First-principles data

[Au(C2H8N2)(OH)(H2O)]²⁺(aq) (square planar, singlet, ligand bound by 2 amine N; ligand, in any protonation state: ethylenediamine) was studied in B3LYP-D4/C-PCM with 12 explicit outer waters, where its average Au–N(amino) bond distance equals 2.042 Å, its average Au–O(hydroxide) bond length equals 1.998 Å, its average Au–O distance to the coordinated water molecules equals 2.047 Å, its number of solute–outer water hydrogen bonds with the solute as donor equals 7 and its number of hydrogen bonds donated to the solute by outer-shell water molecules equals 2.